With r²SCAN+SOC, we obtain for orthorhombic TiScCuS<sub>4</sub> (space group Imma) (remark: The undoped crystal's own electrons and holes change the coefficient by 10 μV/K or more up to 10²⁰ per cm³ at 300 K, up to 10²⁰ at 600 K and up to 10²⁰ at 900 K, and the second set's often at heavier doping and lower temperature too. Those values hang on the overlap, and on giving electrons and holes the same relaxation time. r2SCAN can close a real gap. HSE06 gives these bands a gap of 0.34 eV) an intrinsic a-axis thermopower at room temperature of 46 uV/K, an intrinsic a-axis thermopower at 600 K of 14 uV/K, an intrinsic a-axis thermopower at 900 K of -7 uV/K, a b-axis Seebeck coefficient α<sub>b</sub> (undoped, T = 300 K) of -28 uV/K, a b-axis Seebeck coefficient α<sub>b</sub> (undoped, T = 600 K) of 11 uV/K and a b-axis Seebeck coefficient α<sub>b</sub> (undoped, T = 900 K) of 41 uV/K. With HSE06+SOC, we obtain for orthorhombic ScSbTe<sub>3</sub> (space group Pnma) a thermopower S (undoped, T = 600 K) of -178 uV/K and a thermopower S (undoped, T = 900 K) of -112 uV/K.